HSE06 gives Sr on Zr's site next to Ta on Zr's site in monoclinic ZrO2 in P21/c (charge 0, spin 1/2, about C1 symmetry, nucleus: Ta with 7 O at 1.86 to 2.26 Å, part of the defect, 3.92 Å from the atom with the most spin) (remark: transition-metal guests' couplings missed their lab check; this charge is never the stable one; the isotropic part lacks core polarization; in a test radical the isotropic part was over 25% off the all-electron value) an axial ¹⁸¹Ta hyperfine coupling b (A∥ = a + 2b) of 0.11 MHz.